[PBEsol ΔSCF on r2SCAN+rVV10 geometries] clean Cu(100), O atom (bonded to 4 Cu of the surface) of reacted O3 (split into O (on Cu) and O2 (on Cu)), coverage 0.99 per nm² (remark: not checked against measurements; other products may be lower): core-level O 1s binding-energy shift (relative to O bonded to O in gaseous O3, after adding the adsorbate-free surface's work function) = -7.74 eV
[rev-vdW-DF2] In_Ti in γ-TiAl(110) (Al termination, site depth 4.2 Å), indices of the four-atom cell (remark: this method missed its lab check on pure metals): substitution energy (In taken from gaseous InH3 minus 3/2 H2, Ti returned to solid Ti) = -1.16 eV
[ωB97M-V//ωB97X-D3(BJ)] the gas-phase dissociation RuO2⁻ → RuO⁻ + O (remark: not checked against measurements): dissociation energy at 0 K = 6.17 eV
[DFT (PBEsol)] clean Ru(0001), band of the antisymmetric Mo-O stretch of O bonded to Mo and Ru (one mode per cell) at the reacting site after the step MoO2Cl2 → MoO2Cl* + Cl*, 1.0 nm² cell (remark: not checked against measurements; the product may have lower forms): infrared intensity (per cell, field normal to the surface) = 0.0 km/mol
[r2SCAN ΔSCF on r2SCAN+rVV10 geometries] clean (100) surface of TiN, surface Ti atom (bonded to 5 N, and to C of the adsorbate; level with the adsorbate-free surface's top heavy atom) beside intact adsorbed 1,3-dimethylimidazol-2-ylidene, coverage 0.86 per nm² (remark: its lab check passed, but had no case like this; the hole is probably overscreened in this small cell): core-level Ti 2p3/2 binding-energy shift (relative to the substrate's own line) = 0.17 eV, final-state (screening) part of the Ti 2p3/2 shift (relative to the substrate's own line) = -0.09 eV
[optB88-vdW//rev-vdW-DF2] the reaction ring-C6* → chain-C6* on Al/Ni-terminated NiAl(110), chain-C6: a chain of bare carbon atoms, ring-C6: a ring of bare carbon atoms (remark: the same calculation in rev-vdW-DF2 missed its lab check): activation barrier from the adsorbed reactant = 0.75 eV
[DFT (PBEsol)] Au_5 on clean β-Si₃N₄(0001), unreacted with the surface (remark: the same calculation in r2SCAN+rVV10 missed its lab check; the surface is metastable, as it has a lower form; the flat form isn't level): energy of the heaped or upright form less the flat-lying form = -0.02 eV
[RPBE//r2SCAN+rVV10] clean Mo(110), reaction Et2S → C2H5S* + C2H5* (Et2S = diethyl sulfide), 1.12 nm² cell (remark: r2SCAN+rVV10 missed its lab check on barriers): activation barrier (from the adsorbed state) = 0.94 eV, transition-state energy (relative to the separated reactants) = -0.04 eV
[r2SCAN on HSE06 geometries] β-gallium(III) oxide (C2/m), Ni on the Ga site, charge -1, spin 1, on the Ga site with 6 O at a mean 2.00 Å, about Cs symmetry, nucleus: Ga with 4 O at 1.80 to 1.88 Å, 3.35 Å from the atom with the most spin, mean of 2 alike: quadrupole coupling eQVzz/h of ⁶⁹Ga = 18.8 MHz, net spin on the atom (in its Voronoi cell) = 0.004 electrons
[r2SCAN+rVV10] rearranged configuration of F-bearing a-SiO₂ after F-for-O substitution (0.7 O nm⁻², 2 F per O), 1.45 nm² cell (remark: one patch of a glass that a learned potential made): highest occupied level of the slab's upper half (relative to vacuum) = -9.23 eV, lowest unoccupied level of the slab's upper half (relative to vacuum) = -2.43 eV
[DFT (r2SCAN)] amorphous InGaZnO_x (In/Ga/Zn molar ratio 1/1/2), Zn atom (bonded to 4 O at 1.94 to 2.10 Å), defect-free, quenched sample 6 (remark: such values missed their lab check; a learned potential made the glass; the sign means little, as η is near 1): quadrupole coupling C_Q of ⁶⁷Zn = 17.4 MHz, field-gradient asymmetry η = 1
[LAK on r2SCAN geometries] InGaZnO₄ (amorphous, low density, 5.53 g/cm³), O atom (bonded to 1 In, 1 Ga and 1 Zn at 1.83 to 2.06 Å), defect-free, quenched sample 3 (remark: such values missed their lab check; a learned potential made the glass): quadrupole coupling C_Q of ¹⁷O = 5.02 MHz